Computed values

CrLi2NaO4 (I-42m), (100) face, 12.5 Å film
functional: HISS
remark: doubtful: this k-mesh is coarse for a metal
ionization potential: 7.40 eV

AgMo3 (Cmmm), (010) face, 4.3 Å film
functional: r2SCAN meta-GGA
⟨dNN⟩: 2.564 Å
distance between the top and bottom atomic planes of the slab: 2.474 Å
minimum distance between any two atoms: 2.407 Å

Pd7Au (Fm-3m), Co substituting for Pd (next to 2 Au and 10 Pd), 1 in 28
functional: DFT-LDA
near-Fermi-level density of states (DOS, window half-width ≈ 0.4 eV): 1.542 states/eV per atom
spin polarisation near the Fermi level: -14.01 %
net spin magnetisation per cell: 7.446 μ_B
maximum atom-resolved spin moment: 2.148 μ_B

Al3Ni2Pt (P4/mmm), gallium substitutional on aluminum (Ga_Al) (14-fold site), 1 in 12
functional: r2SCAN meta-GGA
near-Fermi-level density of states (DOS, window half-width ≈ 0.4 eV): 0.388 states/eV per atom

Pd7Co (Fm-3m), neutral palladium-site vacancy (V_Pd) (next to 12 Pd), 32-atom cell
functional: DFT (PBEsol)
near-Fermi-level density of states (DOS, window half-width ≈ 0.4 eV): 1.487 states/eV per atom
spin polarisation near the Fermi level: -35.83 %
net spin magnetisation per cell: 16.86 μ_B
maximum atom-resolved spin moment: 2.175 μ_B

In3P2As (C2), (100) face, 12.6 Å film
functional: HSE06 hybrid DFT
ionization potential: 5.48 eV

La4As2SbBi (P2/m), Lu substituting for La (next to 3 As, 2 Bi and 1 Sb), 1 in 16
functional: TM
remark: doubtful: it includes the strain energy of another functional's geometry
ΔE_sub: 0.71 eV

SnGeSi (I-4m2), neutral germanium-site vacancy (V_Ge), 30-atom cell, from the pure elements
functional: DFT (PBEsol)
energy of formation: 1.92 eV

Mg2SrF6 (P-31m), (11-20) face, 7.9 Å film
functional: DFT-LDA
electron affinity χ: 2.31 eV

Zn2BeMgO4 (I-42m), neutral beryllium-on-zinc antisite defect (Be_Zn), 40-atom cell, from the pure elements
functional: LAK
remark: doubtful: it includes the strain energy of another functional's geometry
energy of formation: -2.03 eV

Sn3GeRuP4 (P1)
functional: r2SCAN meta-GGA
average volume per atom: 21.0 A^3/atom

TaRh (P4/mmm), (101) surface, 18.2 Å film
functional: r2SCAN meta-GGA
E_surf: 2.43 J m-2